Computed values

bare monoclinic ZrO2(001), ordered monolayer of the carboxylic acid C5H10O2 (R-COOH → RCOO* + H*, R = butyl, H* on a surface anion), 3.73 molecules per nm², 1 per cell; optB88-vdW on rev-vdW-DF2 geometries (remark: this kind of calculation missed its lab check; such changes were mostly too negative; the surface may rebuild to a lower form; includes a rearrangement of the surface); work function change upon coating (vacuum level shift, no band bending) -1.53 eV
bare rutile SnO2(110), ordered monolayer of the phosphonic acid C11H25O4P (R-PO(OH)2 → RPO3H* + H*, R = 11-hydroxyundecyl, H* on a surface anion), 3.11 molecules/nm², 2 per cell; optB88-vdW on rev-vdW-DF2 geometries (remark: this kind of calculation missed its lab check; sensitive to the slab's thickness; such changes were mostly too negative; a proton has passed between the heads, so the equation gives their average form); work function change upon coating (vacuum level shift, no band bending) -1.37 eV
pristine (0001) surface of hexagonal La2O3, ordered monolayer of the phosphonic acid C6H7O3P (R-PO(OH)2 → RPO3H* + H*, R = phenyl, H* on a surface anion), 2.99 molecules/nm², 2 per cell; rev-vdW-DF2 (remark: this kind of calculation missed its lab check; such changes were mostly too negative; protons moved, so the layer isn't quite the equation's product; includes a rearrangement of the surface); work function change upon coating (vacuum level shift, no band bending) -0.64 eV
diamond(111) with complete H termination of the top C atoms, one H each, ordered monolayer of the alkyne C14H26 (C-H* + R-C≡CH → C-CH=CHR*, R = dodecyl), 3.65 molecules/nm², 1 per cell; BEEF-vdW on rev-vdW-DF2 geometries (remark: this kind of calculation missed its lab check; such changes were mostly too negative); work function change upon coating (vacuum level shift, no band bending) -0.45 eV
bare α-Al2O3(1-102) slab, ordered monolayer of the alcohol C4H10O (R-OH → RO* + H*, R = butyl, H* on a surface anion), 4.11 molecules/nm², 1 per cell; optB88-vdW on rev-vdW-DF2 geometries (remark: this kind of calculation missed its lab check; such changes were mostly too negative); work function change upon coating (vacuum level shift, no band bending) -0.46 eV
pristine Al(111), ordered monolayer of the phosphonic acid C12H24F3O3P (R-PO(OH)2 → RPO3H* + ½ H2, R = 12,12,12-trifluorododecyl), 4.84 molecules/nm², 1 per cell; BEEF-vdW on rev-vdW-DF2 geometries (remark: this kind of calculation missed its lab check; such changes were mostly too negative; a thicker slab binds a little more weakly); Φ_coated − Φ_uncoated -0.37 eV
pristine Cu(100), ordered monolayer of the thiol C11H22S (R-SH → RS* + ½ H2, R = undec-10-enyl), 4.51 molecules/nm², 2 per cell; r2SCAN+rVV10 on rev-vdW-DF2 geometries (remark: this kind of calculation missed its lab check; without the metal adatoms that real thiolates bind; such changes were mostly too negative); Φ_coated − Φ_uncoated -1.60 eV
pristine Rh(111), ordered monolayer of the thiol C12H10S (R-SH → RS* + ½ H2, R = biphenyl-4-yl), 4.02 molecules/nm², 2 per cell; optB88-vdW on rev-vdW-DF2 geometries (remark: this kind of calculation missed its lab check; such changes were mostly too negative; noisy by about 0.05 eV); Φ_coated − Φ_uncoated -1.76 eV
bare wurtzite ZnO(10-10), ordered monolayer of the carboxylic acid C9H18O2 (R-COOH → RCOO* + H*, R = octyl, H* on a surface anion), 4.47 molecules/nm², 3 per cell; optB88-vdW on rev-vdW-DF2 geometries (remark: this kind of calculation missed its lab check; such changes were mostly too negative); work function change upon coating (vacuum level shift, no band bending) -0.67 eV
pristine Ag(111), ordered monolayer of the alcohol C4H10O (R-OH → RO* + ½ H2, R = butyl), 5.56 molecules/nm², 2 per cell; optB88-vdW on rev-vdW-DF2 geometries (remark: this kind of calculation missed its lab check; such changes were mostly too negative; noisy by about 0.05 eV); Φ_coated − Φ_uncoated -0.68 eV
pristine Ir(111), ordered monolayer of the thiol C10H5F17S (R-SH → RS* + ½ H2, R = 1H,1H,2H,2H-perfluorodecyl), 2.62 molecules/nm², 1 per cell; r2SCAN+rVV10 on rev-vdW-DF2 geometries (remark: this kind of calculation missed its lab check; such changes were mostly too negative); Φ_coated − Φ_uncoated -0.56 eV
bare RuAl(110) surface, ordered monolayer of the carboxylic acid C12H22O2 (R-COOH → RCOO* + ½ H2, R = undec-10-enyl), 3.99 molecules/nm², 1 per cell; optB88-vdW on rev-vdW-DF2 geometries (remark: this kind of calculation missed its lab check; r2SCAN+rVV10's magnetism here may be an artefact; such changes were mostly too negative; noisy by about 0.05 eV); Φ_coated − Φ_uncoated -1.13 eV
pristine Ru(0001), ordered monolayer of the carboxylic acid C12H22O2 (R-COOH → RCOO* + ½ H2, R = undec-10-enyl), 5.29 molecules/nm², 1 per cell; optB88-vdW on rev-vdW-DF2 geometries (remark: this kind of calculation missed its lab check; such changes were mostly too negative; noisy by about 0.05 eV); Φ_coated − Φ_uncoated -1.47 eV
bare (0001) surface of θ-TaN ending in an Ta layer, ordered monolayer of the carboxylic acid C11H5F17O2 (R-COOH → RCOO* + ½ H2, R = 1H,1H,2H,2H-perfluorodecyl), 3.36 molecules/nm², 1 per cell; rev-vdW-DF2 (remark: this kind of calculation missed its lab check; such changes were mostly too negative; a carboxylate has bent over, and binds through its carbon too); Φ_coated − Φ_uncoated -0.48 eV
bare AlN(10-10) surface, ordered monolayer of the amine C4H11N (R-NH2 → RNH2*, R = butyl), 3.24 molecules/nm², 1 per cell; BEEF-vdW on rev-vdW-DF2 geometries (remark: this kind of calculation missed its lab check; such changes were mostly too negative; protons moved, so the layer isn't quite the equation's product); work function change upon coating (vacuum level shift, no band bending) -0.18 eV
bare anatase TiO2(101), ordered monolayer of the phosphonic acid C11H26NO3P (R-PO(OH)2 → RPO3H* + H*, R = 11-aminoundecyl, H* on a surface anion), 3.45 molecules per nm², 2 per cell; BEEF-vdW on rev-vdW-DF2 geometries (remark: this kind of calculation missed its lab check; such changes were mostly too negative); work function change upon coating (vacuum level shift, no band bending) -1.17 eV
pristine Au(111), ordered monolayer of the alkyne C6H10 (R-C≡CH → RCC* + ½ H2, R = butyl), 5.49 molecules/nm², 2 per cell; optB88-vdW on rev-vdW-DF2 geometries (remark: this kind of calculation missed its lab check; such changes were mostly too negative; noisy by about 0.05 eV; without the herringbone reconstruction); Φ_coated − Φ_uncoated -2.23 eV
bare Co(0001), ordered monolayer of the carboxylic acid C13H23F3O2 (R-COOH → RCOO* + ½ H2, R = 12,12,12-trifluorododecyl), 3.81 molecules per nm², 1 per cell; r2SCAN+rVV10 on rev-vdW-DF2 geometries (remark: this kind of calculation missed its lab check; such changes were mostly too negative); Φ_coated − Φ_uncoated -0.65 eV
bare NiAl(110) surface, ordered monolayer of the phosphonic acid C10H6F17O3P (R-PO(OH)2 → RPO3* + H2, R = 1H,1H,2H,2H-perfluorodecyl), 2.89 molecules/nm², 1 per cell; r2SCAN+rVV10 on rev-vdW-DF2 geometries (remark: this kind of calculation missed its lab check; such changes were mostly too negative); Φ_coated − Φ_uncoated 0.02 eV
pristine Nb(110), ordered monolayer of the amine C12H27N (R-NH2 → RNH2*, R = dodecyl), 4.34 molecules/nm², 1 per cell; BEEF-vdW on rev-vdW-DF2 geometries (remark: this kind of calculation missed its lab check; such changes were mostly too negative); Φ_coated − Φ_uncoated -2.58 eV
unpassivated (010) face of β-Ga2O3, ordered monolayer of the alcohol C8H18O (R-OH → RO* + H*, R = octyl, H* on a surface anion), 2.91 molecules/nm², 2 per cell; optB88-vdW on rev-vdW-DF2 geometries (remark: this kind of calculation missed its lab check; such changes were mostly too negative; includes a rearrangement of the surface); work function change upon coating (vacuum level shift, no band bending) -0.08 eV
pristine Ni(111), ordered monolayer of the phosphonic acid C18H39O3P (R-PO(OH)2 → RPO3* + H2, R = octadecyl), 4.81 molecules/nm², 1 per cell; optB88-vdW on rev-vdW-DF2 geometries (remark: this kind of calculation missed its lab check; such changes were mostly too negative; noisy by about 0.05 eV); Φ_coated − Φ_uncoated -1.13 eV
bare GaN(10-10) surface, ordered monolayer of the carboxylic acid C13H23F3O2 (R-COOH → RCOO* + H*, R = 12,12,12-trifluorododecyl, H* on a surface anion), 4.06 molecules/nm², 2 per cell; BEEF-vdW on rev-vdW-DF2 geometries (remark: this kind of calculation missed its lab check; such changes were mostly too negative); work function change upon coating (vacuum level shift, no band bending) 0.35 eV
bare tetragonal SrTiO3(001), TiO2-ended, ordered monolayer of the sulfonic acid C4H10O3S (R-SO3H → RSO3* + H*, R = butyl, H* on a surface anion), 3.3 molecules/nm², 1 per cell; BEEF-vdW on rev-vdW-DF2 geometries (remark: this kind of calculation missed its lab check; such changes were mostly too negative); work function change upon coating (vacuum level shift, no band bending) 0.64 eV